Compound, Symmetry, Case, Method, net magnetic moment of the vacancy supercell relative to the pristine supercell [Bohr magnetons]
ordered Sb₂Se₁.₅S₁.₅, #11, V_Se (q = 0), r²SCAN+rVV10, 0.00